Computed values

1. Ca$_8$Ni$_2$Zn in Cm, monoclinic: r2SCAN states at the Fermi level 0.75 per eV per atom
2. AlRh$_2$Y$_2$Zn in Ibam, orthorhombic: r2SCAN states at the Fermi level 0.60 per eV per atom
3. Rh$_4$RuV in Cmmm, orthorhombic: r2SCAN states at the Fermi level 0.88 per eV per atom
4. BaIn$_2$Sr$_4$ in R$\bar{3}$m, rhombohedral: r2SCAN states at the Fermi level 0.17 per eV per atom
5. GaPdSrZn$_2$ in Imm2, orthorhombic: r2SCAN states at the Fermi level 0.37 per eV per atom
6. Ba$_3$O$_9$Ru$_2$Ta in P6$_3$/mmc, hexagonal: r2SCAN states at the Fermi level 0.24 per eV per atom
7. CuPt$_3$Y$_2$ in P6$_3$/mmc, hexagonal: r2SCAN states at the Fermi level 0.39 per eV per atom
8. Cs$_2$F$_{12}$Mn$_3$Pu in C2/m, monoclinic: r2SCAN+U states at the Fermi level 0.38 per eV per atom
9. IrNi$_4$Rh$_7$ in P$\bar{1}$, triclinic: r2SCAN states at the Fermi level 1.21 per eV per atom
10. Au$_2$Mg$_3$Zn$_2$ in Cmmm, orthorhombic: r2SCAN states at the Fermi level 0.28 per eV per atom
11. Ag$_2$Te$_3$ in Immm, orthorhombic: r2SCAN+rVV10 states at the Fermi level 0.25 per eV per atom
12. Ag$_7$La$_2$Mg$_{12}$ in P$\bar{6}$, hexagonal: r2SCAN states at the Fermi level 0.50 per eV per atom